Q: What does PBEsol give for a (0001)-oriented surface of SnMn3 (space group P63/mmc) (film thickness 4.2 Å)?
A: The magnetic moment is 2.08 Bohr magnetons per atom.

Task: estimate the PBE result for a (110)-oriented surface of Au2MnBa (space group P4/mmm) (film thickness 9.7 Å).
Answer: magnetic moment 1.11 Bohr magnetons per atom

Q: What does PBEsol give for OsCo5 (space group R32)?
A: The magnetic moment is 0.83 Bohr magnetons per atom.

Q: What does PBE give for CuCo5 (space group Cm)?
A: The magnetic moment is 1.35 Bohr magnetons per atom.

Q: What does r2SCAN+rVV10 give for NaFeF3 (space group Cmcm)?
A: The magnetic moment is 0.80 Bohr magnetons per atom.

Task: estimate the LAK result for AuCo (space group P4/mmm).
Answer: magnetic moment 0.97 Bohr magnetons per atom

Task: estimate the revPBE result for a (110)-oriented surface of PdPtFe2 (space group Pmmm) (film thickness 4.3 Å).
Answer: magnetic moment 1.73 Bohr magnetons per atom

Task: estimate the PBEsol result for CrTi3Cu2S8 (space group R-3m).
Answer: magnetic moment 0.19 Bohr magnetons per atom